Simulation summary

With r²SCAN, we obtain for monoclinic Mg2SiTeSe3 in Cm, monoclinic a hole effective mass (harmonic mean over directions) of 0.991 m0, a maximum zone-centre vibrational frequency of the computational cell of 422.3 cm-1 and a formation energy referenced to the I-42m phases of Mg2SiSe4 and Mg2SiTe4 of 8.751 meV/atom.

Calculations on monoclinic ordered Zn0.25Cd0.75S0.25Se0.5Te0.25 in Cm, monoclinic (under uniaxial strain of +3% in the [010] direction) with HSE03 yield a calculated smallest direct gap of 1.303 eV, an E_strained − E_unstrained of 3.787 meV/atom and a longitudinal stress in uniaxial tension (+) or compression (−) of 1.436 GPa.

Calculations on Sc2TiNbO7 in Cm with PBEsol yield a K_0 of 130 GPa.

With r²SCAN, we obtain for rhombohedral VO in R-3m, rhombohedral (remark: without LO-TO splitting) a top zone-centre optical mode of 457 cm-1.

With r2SCAN+rVV10, we obtain for Hf2TiSnS4Se4 in C2/m a V/N of 23.2 Å³ per atom.

With r²SCAN, we obtain for monoclinic Pb6Se2S3 in C2, monoclinic a mean bond length at the S site for 6-fold coordination of 2.981 Å and a mean bond length at the Se site for 6-fold coordination of 3.039 Å.

With HSE06, we obtain for tetragonal In4NPAs2 in I-4, tetragonal (remark: doubtful: the gap is so narrow that the bands may be inverted) a hole effective mass (harmonic mean over directions) of 0.070 m0.

With r²SCAN, we obtain for tetragonal NbRhPtCu in I-4m2, tetragonal a phonon contribution to the basal-plane electrical resistivity at 300 K of 12.69 μΩ·cm, a c-axis ρ_e-ph at 300 K of 6.959 μΩ·cm, an electron-phonon coupling constant λ of 0.227 and an electron mean free path λ (300 K) of 11.66 nm.